Crystal & System & Functional & Remark & Result \\
\hline
antipolar Pbca HfO$_2$ doped with 6.25 cat.% Si that successively fills adjacent cation planes perpendicular to the b axis of the polar phase & no external stress, supercell composition Hf$_{30}$Si$_2$O$_{64}$ & HSE06 on r²SCAN+rVV10 geometries & not checked against measurements & calculated bandgap energy (counting any defect levels) 5.8 eV \\
bare Ru(0001) surface & reaction RuO4 → RuO3* + O*, 1.01 nm² supercell & r²SCAN+rVV10 & this method missed its lab check on barriers; a higher saddle may lie on the way; other bonds change too; the path was followed in a higher electronic state & energy of the transition state with respect to the separated reactants -5.26 eV; largest E$_a$ from a path minimum 0.00 eV \\
amorphous mixed oxide of indium, gallium and zinc in the atomic proportions 2:1:1 & O atom (bonded to 1 In, 1 Ga and 2 Zn; to 2 In, 1 Ga and 1 Zn without the defect; 3.21 Å from the defect) at an O vacancy holding one H (charge -1; as H on metal; the missing O was bonded to 1 In, 1 Ga and 1 Zn; nearest metals Zn at 1.9 Å, In at 2.2 Å, Ga at 2.4 Å, Ga at 3.0 Å and Ga at 3.4 Å) & DFT-r2SCAN & such values missed their lab check; a learned potential made the glass; metals trap two of the electrons, and in HSE06 such forms are almost never as stable as charge +1; includes a lasting rearrangement of the glass & ¹⁷O quadrupole coupling constant (C_Q) -2.56 MHz; asymmetry parameter η of the electric field gradient tensor 0.63 \\
ZrO$_2$(001) thin-film capacitor (monoclinic P21/c phase, W(110) electrodes, short-circuited) & 8 cation planes thick, clamped to the polar phase's lattice, twofold axis a along the polar phase's long axis, bcc W strained to fit the film, abrupt single-domain model & r²SCAN+rVV10 & not checked against measurements & out-of-plane polarization P$_z$ of the film's central structure, evaluated at zero field with cubic fluorite as the reference 0.0 μC/cm2; mid-film electric displacement 0.1 μC/cm2; mid-film ε$_⊥$ (vs. bulk clamped to the film's in-plane lattice) 0.5 % \\